Task: estimate the r²SCAN + transition-state theory with r²SCAN vibrations result for Si on Rh's site paired with one Rh vacancy in Rh2Si [Pnma] (remark: this method missed its lab check on diffusion in compounds).
Answer: log10 of the defect's own diffusion coefficient in cm²/s at 300 °C (along a) -13.3